Task: estimate the rev-vdW-DF2 result for the surface reaction CH(ad) → C(ad) + H(ad) on Mo(110) with coadsorbed oxygen at 10.7 atoms/nm² (periodic surface cell of 1.12 square nanometres) (remark: this method missed its lab check on clean surfaces' barriers; the layer rearranges into a lower form than its reference; the layer has a lower arrangement that the search missed; the layer rearranges into a higher form than its reference, and a lower one may exist).
Answer: E_TS − E(separately adsorbed products) 1.08 eV

Task: estimate the ωB97M-V/SMD//B3LYP-D4 with no outer waters result for Fe(NH2OH)2(H2O)4²⁺ (aq) (octahedral, quintet, ligand bound by 2 O on N, protonated at amine N ×2; ligand, in any protonation state: hydroxylamine).
Answer: lowest Wiberg bond order from Fe to the ligand's O on N 0.21, highest Wiberg bond order from Fe to the ligand's O on N 0.27, minimum iron–water Wiberg bond index 0.12 and highest Wiberg bond index (WBI) between Fe and a coordinated water molecule 0.15

Task: estimate the PBE0-D3(BJ) on r2SCAN+rVV10 geometries result for the reaction P=O + H2O → P(OH)-OH of one molecule with one P=O bond in amorphous Si28B6P4O75 (BPSG, 3 B : 2 P : 14 Si) (at one 1.46 Å bond picked for a low product, with the attacked P bonded to 4 O, and the double bond's O to 1 P) (remark: the same calculation in r2SCAN+rVV10 missed its lab check on reaction energies; the glass is a bond-switching model; other bonds change too).
Answer: energy of reaction from the separated gas molecule and glass, negative when energetically favored -0.78 eV

Task: estimate the PBE0-D3(BJ) on r2SCAN+rVV10 geometries result for the reaction Si-N + HF → Si-F + H-N of one molecule with one Si-N bond in Si46N32C26H28 model of a-SiCN:H at 21 at% H (search over bonds of this kind, lowest result) (remark: the same calculation in r2SCAN+rVV10 missed its lab check on reaction energies; the glass is a bond-switching model; this glass's gap and easiest reactions may be those of defects).
Answer: energy of reaction from the separated gas molecule and glass, negative when energetically favored -2.07 eV

Q: What does ωB97M-V/SMD//B3LYP-D4 give for Ge-H cleavage by HF(aq) in Ge(OH)3-H (3 additional explicit water molecules, 1 M etchant, associative mechanism) (remark: this method missed its lab check; ωB97M-V's barriers for Ge and SiGe are far above those from measured etch rates)?
A: The Gibbs free energy barrier at 25 °C (largest rise from the reactants or any preceding minimum) is 121.3 kJ mol⁻¹, the log10(k_Eyring/s⁻¹) per bond at 25 °C with 1 mol/L etchant is -8.5 and the Eyring log(k_2/M⁻¹ s⁻¹) per bond at 25 °C and infinite dilution is -8.5.

Task: estimate the ωB97M-V//ωB97X-D3(BJ) result for the gas-phase silylation RhH(CO)4 + SiH4 → Rh(SiH3)(CO)4 + H2 (remark: not checked against measurements).
Answer: enthalpy of the singlet transition state relative to the separated reactants at 298 K 224.7 kJ mol⁻¹

Task: estimate the r2SCAN result for the vacancy-H pair (V_Ga–H_i) in wurtzite GaN in P6_3mc (spin state with total moment 2 μB for defect charge 0 and 1 μB for defect charge -1) (remark: the spin is unsure; such barriers missed their lab check, and real ones can be far lower).
Answer: nonradiative electron capture barrier in the Marcus approximation, charge state 0 before capture 0.93 eV and Marcus barrier for hole capture in charge state -1 0.17 eV

Task: estimate the LAK + Boltzmann transport with a constant relaxation time result for YZnSn2 in P4/nmm (structure optimized with r2SCAN) (remark: the same calculation in r2SCAN missed its lab check on Hall coefficients for a constant mean free path).
Answer: ordinary Hall coefficient R_0 at 295 K in a weak field parallel to a (negative for electron-like carriers) 1.07 ×10⁻¹⁰ m³/C, low-field ordinary R_H (295 K, H ∥ c) 1.11 ×10⁻¹⁰ m³/C and ordinary R_H at 295 K (low-field limit, directional average, negative if electron-like) 1.08 ×10⁻¹⁰ m³/C

Q: What does r2SCAN give for Hf on Ga's site in CuAu-ordered GaAlAs2 in P-4m2 (an ordered alloy)?
A: The number of unpaired electrons per defect of charge +1 is 0.0, the number of unpaired electrons per defect of charge 0 is 1 and the Hf local moment for q = 0 (PAW sphere) is 0.44 Bohr magnetons.

Task: estimate the r2SCAN+rVV10 result for a C atom (bonded to 3 H and C) of intact adsorbed BuSH on adsorbate-free Cu(111) (areal coverage of 1.14 per square nanometer).
Answer: shortest C–H bond 1.09 Å, C-H bond length (max) 1.10 Å, C-C bond distance 1.52 Å and height relative to the topmost heavy atom of the surface before adsorption 3.6 Å

Q: What does ωB97M-V//ωB97X-D3(BJ) give for the gas-phase dissociation YH(OEt)2⁻ → YH(OEt)⁻ + OEt (remark: not checked against measurements; a structure keeps a stray imaginary mode)?
A: The D(0 K) is 4.57 eV.

Task: estimate the DD-PBE0 on HSE06 geometries result for a B-on-Si substitution (BSi) in sinoite (Si2N2O) (charge +1, spin 1, about C1 symmetry, nucleus: O with 2 Si at 1.61 to 1.65 Å, 2.68 Å from the atom with the most spin).
Answer: ¹⁷O Fermi contact term -6.44 MHz, anisotropic part b of the ¹⁷O hyperfine interaction (A∥ = a_iso + 2b) -2.06 MHz, electric quadrupole interaction constant eQV_zz/h of O-17 -5.41 MHz and net spin within the atom's Voronoi cell 0.022 electrons

Task: estimate the HSE06 result for an O vacancy near the interface of amorphous Al2O3 on amorphous InGaZnO4 (6.6 Å into the amorphous InGaZnO4 from interface 2, at a site bonded to 2 Ga + 1 In + 1 Zn) (remark: one site in one model; a metastable level; the glass itself may hold the carrier; includes a wider rearrangement of the stack; not converged with the cell's size; this method missed its lab check).
Answer: defect level (+1/0) above E_V of a-InGaZnO4 2.25 eV, E_CBM(a-InGaZnO4) − ε(+1/0) 0.37 eV, defect level (+1/0) above E_V of a-Al2O3 2.19 eV and E_CBM(a-Al2O3) − ε(+1/0) 3.25 eV

Q: What does r2SCAN+rVV10 give for a surface Ru atom (bonded to O and 9 Ru, and to 2 C of the adsorbate; 0.9 Å below the adsorbate-free surface's top heavy atom) beside reacted RuCpEt(CO)2 (split into C7H5O2Ru (on Ru) and C2H5 (on Ru)) on O(2×2)/Ru(0001) surface with hcp-site O at 1/4 ML coverage (areal coverage of 0.99 per square nanometer) (remark: other products may be lower)?
A: The Ru–O bond length is 2.06 Å, the min. Ru-Ru bond distance is 2.65 Å, the max. Ru-Ru bond distance is 2.82 Å, the shortest Ru–C bond length to the adsorbate is 2.16 Å and the d_max(Ru–C) to the adsorbate is 2.17 Å.

Q: What does r2SCAN give for an O atom (bonded to 2 Ga and 1 Zn; 3.85 Å from the defect) at an O vacancy (charge +2; the missing O was bonded to 1 Ga and 2 Zn; nearest metals Ga at 2.0 Å, Ga at 3.0 Å, Zn at 3.0 Å, Zn at 3.0 Å and Ga at 3.1 Å) in amorphous InGaZnO4 quenched at 270 K/ps (remark: such values missed their lab check; a learned potential made the glass; includes a lasting rearrangement of the glass)?
A: The ¹⁷O quadrupole coupling C_Q (eQV_zz/h) is 5.52 MHz and the quadrupole asymmetry parameter η is 0.62.

Q: What does r2SCAN + transition-state theory give for the H2 interstitial in amorphous In-Zn oxide with a cation ratio of In:Zn = 1:5 (averaged over sites bordering voids) (remark: a learned potential made the glass; not checked against measurements)?
A: The log10(Γ/s⁻¹) for H2 site-to-site hopping via the lowest barrier, q = 0, T = 100 °C is 2.4, the log10(Γ/s⁻¹) for H2 site-to-site hopping via the lowest barrier, q = 0, T = 250 °C is 5.2 and the log10(Γ/s⁻¹) for H2 site-to-site hopping via the lowest barrier, q = 0, T = 400 °C is 6.7.

Q: What does transition-state theory on rev-vdW-DF2//r2SCAN+rVV10 give for RuO4 adsorbed on TiN(111), with a full layer of NH in the places of the next N (0.93 nm² cell) (remark: not checked against measurements; a structure isn't fully relaxed; includes a rearrangement of the surface)?
A: The Arrhenius activation energy for molecular desorption (250 °C) is 2.00 eV, the log10 of the first-order rate constant for molecular desorption in s⁻¹ at 150 °C is -7.4, the log10 of the first-order rate constant for molecular desorption in s⁻¹ at 250 °C is -2.8, the log10 of the first-order rate constant for molecular desorption in s⁻¹ at 350 °C is 0.3 and the log10 of the first-order rate constant for molecular desorption in s⁻¹ at 450 °C is 2.4.

Task: estimate the rev-vdW-DF2 result for the band of the N-H stretch of hydrogen-bonded NH bonded to Hf and Si (one mode per cell) at the reacting site after the step N-H* + Hf(MeCp)2Me(OMe) → N-Hf(MeCp)2(OMe)* + CH4 on β-Si3N4(0001) (NH2: 6.0 nm⁻², NH: 6.0 nm⁻²) (slab model with a cell area of 1.5 nm²) (remark: not checked against measurements; the product may have lower forms).
Answer: integrated IR absorption intensity per cell, polarised along the surface normal 66 km/mol

Q: What does r2SCAN give for a Zn atom (bonded to 4 O; 3.26 Å from the defect) at interstitial H (charge -1; as a hydroxyl; nearest metals Zn at 2.4 Å, Zn at 2.5 Å, In at 2.7 Å, Zn at 2.9 Å and Zn at 3.3 Å) in amorphous 5:1:6 indium-gallium-zinc oxide (remark: not checked against measurements; a learned potential made the glass; it may ionize in a larger cell; metals trap two of the electrons, and in HSE06 such forms are almost never as stable as charge +1; without the cell's charged background, about 0.2 eV higher per unit of positive charge; with the core hole its sign may differ)?
A: The initial-state Zn 1s core-level binding energy shift relative to the Zn average in the defect-free film is 0.26 eV and the initial-state Zn 1s core-level binding energy shift relative to the same atom in the defect-free structure is -0.04 eV.

Q: What does r2SCAN-D4//ωB97X-D3(BJ) give for the gas-phase ligand-exchange reaction CrO2Cl2 + Al(CH3)3 → CrO2(CH3)Cl + Al(CH3)2Cl (remark: not checked against measurements; a species has a lower, rearranged form)?
A: The enthalpy change of the reaction at 298 K is -77.7 kJ mol⁻¹.

Q: What does HSE06 on r2SCAN geometries give for an O atom (bonded to 2 In and 1 Ga at 1.81 to 2.08 Å) in indium gallium oxide (amorphous, 1 In per 5 Ga) (no defects, quench #1) (remark: such values missed their lab check; a learned potential made the glass)?
A: The ¹⁷O quadrupole coupling C_Q (eQV_zz/h) is 5.21 MHz.

Q: What does r2SCAN on HSE06 geometries give for a C-on-O substitution (CO) in monoclinic ZrO2 in P2_1/c (charge +3, spin 1/2, on the O site with 3 Zr at a mean 2.09 Å, about C1 symmetry, nucleus: Zr with 6 O at 2.03 to 2.32 Å and 1 C at 2.48 Å, 2.48 Å from the atom with the most spin)?
A: The C_Q(⁹¹Zr) is -33.2 MHz and the net spin within the atom's Voronoi cell is 0.061 electrons.

Q: What does r2SCAN give for Fe on Ga's site in beta-Ga2O3 in C2/m (octahedral Ga site, neutral, 5 unpaired electrons)?
A: The separation between the iron atom and each of its 2 nearest oxygen atoms is 1.95 Å, the k_stretch(Fe–O) for the 2 nearest O atoms is 6.5 eV/Å², the d(Fe–O) for the 3rd nearest O atom is 1.96 Å, the Fe–O stretching force constant for the 3rd nearest O atom is 5.9 eV/Å², the Fe–O distance (4th nearest O atom) is 2.06 Å and the k_stretch(Fe–O) for the 4th nearest O is 2.9 eV/Å².

Q: What does ωB97M-V/SMD//B3LYP-D4 give for aq. HO2⁻ oxidation of GeH2(SiH3)-SiH3 (Ge-Si bond, cluster model for SiGe) (6 additional explicit water molecules, 1 M etchant, stepwise oxidation) (remark: this method missed its lab check; the change with temperature is unreliable; ωB97M-V's barriers for Ge and SiGe are far above those from measured etch rates)?
A: The Gibbs free energy barrier at 80 °C (largest rise from the reactants or any preceding minimum) is 61.3 kJ mol⁻¹ and the log10(k_Eyring/s⁻¹) per bond at 80 °C with 1 mol/L etchant is 3.8.

Task: estimate the transition-state theory with Eckart tunneling on PW6B95-D3(BJ)//ωB97X-D3(BJ) result for the formation of CH3Si(CH3)2SiH2Cl from SiCl(CH3)3 and SiH2 via gas-phase insertion (remark: the same calculation in ωB97M-V missed its lab check on rates; overstated, as the saddle lies below the reactants; may be far slower at low pressure).
Answer: log10 of the bimolecular rate constant in cm³/(molecule·s) at 100 °C (high-pressure limit) -11.7, log10 of the bimolecular rate constant in cm³/(molecule·s) at 200 °C (high-pressure limit) -12.2, log10 of the bimolecular rate constant in cm³/(molecule·s) at 300 °C (high-pressure limit) -12.5 and log10 of the bimolecular rate constant in cm³/(molecule·s) at 400 °C (high-pressure limit) -12.7

Task: estimate the r2SCAN+rVV10 result for lone Nb atom on a substrate-free pristine 1T-TiS2 single layer (at the saddle point for penetration through the sheet).
Answer: sheet distortion energy (E_dist) 4.98 eV

Q: What does LDA give for wurtzite AlN with Ga on 16.7% of the cation sites and Gd on 16.7% of the cation sites (stress-free, one quasi-random Al32Ga8Gd8N48 cell) (remark: not checked against measurements)?
A: The a lattice parameter is 3.218 Å and the lattice parameter c is 5.098 Å.

Q: What does HSE06-D3(BJ)//r2SCAN+rVV10 with a ωB97M-V cluster correction give for the reaction Si2H6(g) → SiH3* + SiH3* (dissociative adsorption; SiH3 goes to the As atom and SiH3 to the Si atom) at the two atoms of one dimer (bare Si and bare As) on hydrogen-passivated (2×1) reconstruction of the silicon (001) surface, outside the reaction site (2.36 nm² simulation cell) (remark: r2SCAN+rVV10 missed its lab check on barriers)?
A: The barrier height referenced to the adsorbed state is 0.60 eV, the energy of the transition state above the separated reactants is 0.14 eV and the maximum uphill energy along the reaction pathway, from any state to any later one is 0.60 eV.

Q: What does a collision-limit estimate on ωB97M-V//PBE0-D3(BJ) give for the gas-phase reaction ZnCl(OSiMe3) → ZnCl + OSiMe3 (remark: not checked against measurements; unsure, as CCSD(T) disagrees)?
A: The log10 of an upper bound on the high-pressure rate constant in s⁻¹ at 200 °C is -28.2, the log10 of an upper bound on the high-pressure rate constant in s⁻¹ at 300 °C is -20.1 and the log10 of an upper bound on the high-pressure rate constant in s⁻¹ at 400 °C is -14.4.

Task: estimate the HSE06 (partly with r2SCAN force constants) + T-matrix and Boltzmann transport result for C on Al's site in zinc-blende AlAs in F-43m (charge -1, no free-carrier scattering, 1e20 defects/cm³) (remark: the same calculation in r2SCAN missed its lab check on dopants that give free carriers; from a small supercell, whose images affect the defect strongly; the force constants are rough).
Answer: LTC at room temperature with the defect modelled solely by its mass difference ΔM 91.2 W/m·K

Task: estimate the rev-vdW-DF2//r2SCAN+rVV10 result for MoOCl4 adsorbed on Si(100)-(2×1):H with one H per dimer atom (1.18 nm² periodic slab model) (remark: not checked against measurements; an electron probably moves on adsorption).
Answer: energy change on adsorption of the intact molecule (negative if bound) -0.74 eV

Q: What does HSE06 give for one added water molecule (whole or as two hydroxyls) in amorphous In-Ga-Zn oxide (In:Ga:Zn = 1:4:1) (at a site beside a void where it rests at charge 0 as two hydroxyls, with O bonded to In at 2.10 Å, In at 2.20 Å, and O bonded to Zn at 1.97 Å, In at 2.16 Å, Fermi level at the conduction band minimum, against water vapour) (remark: a learned potential made the glass; not checked against measurements, and a related check on crystals missed; without dispersion; one site in one model)?
A: The E_f (q = 0) is -0.95 eV.